First-principles data

## Ni4GaSb3 [Pmm2]
r2SCAN results
mean atomic volume: 16.3 Å³/atom

## YCu3S3 [R-3]
r2SCAN results
ρ: 5.10 g cm⁻³
E<sub>hull</sub> (compound itself excluded from the hull): -3 meV per atom
energy of cohesion: 4.53 eV per atom
lab value: YCu3S3 (trigonal, P-3): density 4.9 g/cm³ (X-ray)

## Al<sub>2</sub>C<sub>4</sub>MgSi<sub>2</sub> [P2<sub>1</sub>/c, monoclinic]
HSEsol results
calculated E<sub>g</sub> (direct): 3.31 eV
ρ: 3.15 g cm⁻³
E<sub>hull</sub> (compound itself excluded from the hull): 32 meV per atom

## Al<sub>6</sub>InSb<sub>7</sub> [P6<sub>3</sub>, hexagonal], H interstitial (H<sub>i</sub>)
the study of a defect (r2SCAN+rVV10, against HSE06's band edges) results
mid-gap defect formation energy in the most favourable chemical-potential limit: 1.53 eV

## Mg2Ti3Pt23 [P2/m]
r2SCAN results
bulk elastic modulus: 233 GPa

## ErMgNi [P-62m], (11-21) surface, no spin
r2SCAN results
surface formation energy: 1.17 J/m²

## CoCuHf<sub>3</sub>InIrSb<sub>2</sub> (10-13) [P3m1, trigonal], spin-restricted
r2SCAN results
remark: may be polar
surface formation energy: 1.85 J/m²

## wurtzite beryllium telluride [P6<sub>3</sub>mc, hexagonal]
r2SCAN, without spin-orbit coupling, at 300 K results
electron density-of-states effective mass: 1.41 m0
hole density-of-states effective mass: 0.96 m0

## Lu2CrO6 [C2/c]
r2SCAN results
mean atomic volume: 12.1 Å³/atom

## In<sub>2</sub>S<sub>3</sub>Sr<sub>2</sub> (321) [I2<sub>1</sub>3, cubic]
r2SCAN+rVV10 results
surface formation energy: 0.63 J/m²

## GeSSe [P-1, triclinic]
DD-RSH-CAM with spin-orbit coupling results
offset of the lowest direct gap above the band gap calculated with DD-RSH-CAM: 0.35 eV

## AgAl<sub>4</sub>O<sub>7</sub> [C2/m, monoclinic]
r2SCAN results
percentage of total facet area from the dominant form in the equilibrium morphology: 67 %
flatness of the Wulff polyhedron: 3.38

## AgAl<sub>4</sub>Ga<sub>7</sub>Ti<sub>4</sub> (211) [P4/mmm, tetragonal]
r2SCAN results
surface formation energy: 1.25 J/m²

## GeMg<sub>3</sub>Te [R-3m, rhombohedral]
r2SCAN+rVV10 results
formation energy from the elements: -0.59 eV per atom

## CoIr<sub>5</sub>Ni<sub>2</sub> (112) [P-4m2, tetragonal], slab: large
r2SCAN results
adsorption energy E<sub>ads</sub> of N at the r2SCAN level: -0.53 eV
adsorption energy E<sub>ads</sub> of O at the r2SCAN level: 0.26 eV
difference in adsorption energies (N minus O) at the r²SCAN level: -0.80 eV

## Ni2GeRe2TeO14 [P-31c]
r2SCAN+U+rVV10 results
formation energy from the elements: -1.58 eV per atom

## BeCoW [Imma, orthorhombic]
r2SCAN results
bulk elastic modulus: 241 GPa

## iridium(III) sulfate [Ia-3d, cubic]
HSE06 results
net magnetic moment μ: 0.00 μB/atom

## C<sub>5</sub>Ti<sub>4</sub>W (001) [I4/m, tetragonal], slab: large
BEEF-vdW, on RPBE's structures results
E<sub>ads</sub>(H) from BEEF-vdW: -0.09 eV

## C<sub>2</sub>Cr<sub>2</sub>Mn [Pnma, orthorhombic]
r2SCAN results
mean atomic volume: 8.9 Å³/atom

## F<sub>9</sub>Ga<sub>2</sub>In [P321, trigonal]
r2SCAN results
formation energy from the elements: -2.85 eV per atom

## MoTe [P6<sub>3</sub>/m, hexagonal]
LDA results
bulk elastic modulus: 17 GPa

## O<sub>6</sub>Si<sub>2</sub>V [C2, monoclinic]
r2SCAN+U results
mean atomic volume: 13.9 Å³/atom

## Cu<sub>3</sub>Pd<sub>12</sub>Sn<sub>4</sub> [I-43d, cubic]
r2SCAN results
net magnetic moment μ: 0.00 μB/atom